Calculated properties

Ag1 B1 Cs2 Se4 (P-1)
functional: DFT-HSE06
computed smallest direct band-gap energy E_g,dir: 2.63 eV

Cl3 F4 K1 Mo2 (C2)
functional: DFT-r2SCAN
density ρ: 3.44 g cm⁻³
cohesive energy: 4.08 eV/atom